First-principles data

According to ωB97M-V//ωB97X-D3(BJ), gaseous LaCl2 (name: lanthanum dichloride) has a La 6s share of the extra electron's orbital in the relaxed anion of 70 %, a La 5d share of the extra electron's orbital in the relaxed anion of 21 %, a share of the extra electron's orbital in the relaxed anion that lies outside the free atoms' occupied shells of 8 % and a root-mean-square radius of the extra electron's orbital in the relaxed anion of 2.7 Å. At the ωB97M-V//ωB97X-D3(BJ) level, gaseous LaH2(NH2) (name: amidodihydridolanthanum) shows a La 6s share of the extra electron's orbital in the relaxed anion of 35 %, a La 5d share of the extra electron's orbital in the relaxed anion of 28 %, a share of the extra electron's orbital in the relaxed anion that lies outside the free atoms' occupied shells of 33 % and a root-mean-square radius of the extra electron's orbital in the relaxed anion of 3.0 Å. At the ωB97M-V//ωB97X-D3(BJ) level, gaseous La(OH)3 (name: trihydroxolanthanum) shows a La 6s share of the extra electron's orbital in the relaxed anion of 45 %, a La 5d share of the extra electron's orbital in the relaxed anion of 14 %, a share of the extra electron's orbital in the relaxed anion that lies outside the free atoms' occupied shells of 40 % and a root-mean-square radius of the extra electron's orbital in the relaxed anion of 3.7 Å.